{"compound": "ReCoOs", "space_group": "Ama2", "system": "no spin", "method": "r2SCAN", "volume [Å³/atom]": 12.9}
{"compound": "cubic Co2U", "space_group": "Fd-3m, No. 227", "method": "r2SCAN", "energy of formation [eV/atom]": -0.08}